Computed values

formula & case & method & remark & result \\
\hline
amorphous-phase MgAl2O4 & one triplet O2 molecule, at one cell's bottleneck, in a ring of 3 Al, 2 Mg and 5 O atoms, centred 1.61 Å from the nearest atom of the undisturbed glass, closest contact O to O 2.21 Å & r²SCAN+rVV10 & a learned potential made the glass; bonds of the glass change; the search can miss sites where the gas takes an electron or reacts; for the intact gas, which may also react with the glass; the gas is partly an ion, which semilocal DFT favours; a lower path may be missing & jump length across the barrier 3.2 Å; Δr_max of the glass atoms (initial to final state of the jump) 1.1 Å; ΔE‡ for that one hop from the shallower to the deeper site (coarser settings) 0.18 eV; ΔE‡ for that one hop from the deeper to the shallower site (coarser settings) 1.70 eV \\
adsorbate-free W (110) facet & F atom (in F4W; bonded to W) of the adsorbed product of the step WF5* → WF4* + F* (earlier: WF6 dissociates at its bond to F), adsorption density 0.88 nm⁻² & r²SCAN ΔSCF on r²SCAN+rVV10 geometries & its lab check passed, but had no case like this; the product may have lower forms & F 1s core-level binding energy (CLBE, Fermi-level reference, aligned to one measured peak) 684.60 eV \\